Simulation summary

Calculations on a free-standing HfO2 slab (parent phase: polar orthorhombic Pca21, orientation: (001), cation layers: 6) (polar axis [001], 3 H2O added to each side of the 26 Å² surface cell, positive and negative refer to the as-cut polarization) with r2SCAN+rVV10 (remark: not checked against measurements; the film left that phase as it relaxed, and what it became depends on the search; some molecules are loosely bound and turn easily; sensitive to the arrangement of H; the k-mesh can miss a band edge) yield a surface ionization energy at the positive end of the polarization of 6.33 eV, an IE of the P⁻ face of 7.61 eV, an EA of the positively polarized surface of 1.69 eV, an electron affinity (negative polarization face) of 2.97 eV and a calculated band gap (counting any surface states) of 4.64 eV. With r2SCAN+rVV10, we obtain for a free-standing Hf0.5Zr0.5O2 slab (parent phase: polar orthorhombic Pca21, orientation: (101), cation layers: 8) (polar axis [001], Hf planes alternating with Zr planes, adsorbed F⁻ (positive face) and F on O sites (negative face), each at a coverage of 2 per 37 Å²) (remark: not checked against measurements; it may have no barrier to the lower form; only metastable; the k-mesh can miss a band edge) a surface ionization energy at the positive end of the polarization of 5.95 eV, an IE of the P⁻ face of 7.10 eV, an EA of the positively polarized surface of 2.18 eV, an electron affinity (negative polarization face) of 3.33 eV and a calculated band gap (counting any surface states) of 3.77 eV. Calculations on a free-standing ZrO2 slab (parent phase: polar orthorhombic Pca21, orientation: (110), cation layers: 5) (polar axis [001], no adsorbates) with HSE06 on r2SCAN+rVV10 geometries (remark: not checked against measurements; the k-mesh can miss a band edge) yield a surface ionization potential on the side where the vacuum level lies higher of 6.20 eV, a surface ionization potential on the side where the vacuum level lies lower of 6.07 eV, an E_vac − E_CBM at the surface with the higher vacuum level of 1.58 eV, an electron affinity of the surface with the lower vacuum level of 1.45 eV and a calculated band gap (counting any surface states) of 4.62 eV.